First-principles data

RuCuAl4 (I4/mmm, no. 139) | PBEsol | DOS near E_F (about ±0.4 eV) 0.467 states/eV per atom
VMoO5 (P4/n), Ge substituting for O (2-fold site), 1 in 20 | r2SCAN | DOS near E_F (about ±0.4 eV) 0.186 states/eV per atom | spin polarization near the Fermi level 90.05 % | total magnetization of the cell 8 Bohr magnetons | highest spin moment of any atom 2.071 Bohr magnetons
Co2ZrSi2 (I4/mmm, no. 139), In on the Co site, 25% In doping | HSE06 | DOS near E_F (about ±0.4 eV) 0.322 states/eV per atom
Sn2GeSi (P63mc), Sb substituting for Sn (next to 1 Ge and 3 Sn), 1 in 16 | BLYP | DOS near E_F (about ±0.4 eV) 0.248 states/eV per atom
TiFeCoGa (F-43m, no. 216), neutral vacant Co site, 32-atom supercell | MS-PBEl | DOS near E_F (about ±0.4 eV) 0.341 states/eV per atom
SrMg4Ga2 (Cmmm, no. 65), neutral B interstitial defect, 42-atom supercell | r2SCAN+SOC | DOS near E_F (about ±0.4 eV) 0.369 states/eV per atom
Ta2Co3Ni3Al4 (I4/mmm, no. 139) | PBEsol | DOS near E_F (about ±0.4 eV) 0.680 states/eV per atom | Hill-averaged shear modulus G_H 84.03 GPa | VRH Young's modulus 221.0 GPa | Γ-point frequency of the computational cell's topmost phonon branch 390.6 cm⁻¹ | mixing enthalpy with respect to P4/mmm TaCo3Al2 and P4/mmm TaNi3Al2 9.596 meV atom⁻¹ | ν_VRH 0.315
Y2Au2Sn (P42/mnm, no. 136) | PBEsol | DOS near E_F (about ±0.4 eV) 0.467 states/eV per atom